## calcium hydride (#225), under biaxial strain of -0.5% in the (001) plane
HSE06 hybrid DFT results
mass density: 1.764 g/cm^3
mean nearest-neighbour (NN) spacing: 2.343 angstrom
shortest center-to-vertex distance in the Ca coordination polyhedron: 2.343 angstrom
longest Ca bond length in the first coordination shell: 2.343 angstrom
ε⊥ (normal to the (001) plane): 0.186 %
observed: unstrained CaH2 (Pnma): density 1.902 g/cm³ (298 K)

## WCu₄ (#87)
r2SCAN meta-GGA results
mass density: 11.73 g/cm^3
mean nearest-neighbour (NN) spacing: 2.496 angstrom
length of lattice vector a: 5.648 angstrom
c: 3.887 angstrom
mean distance between the copper site and the 12 closest atoms: 2.600 angstrom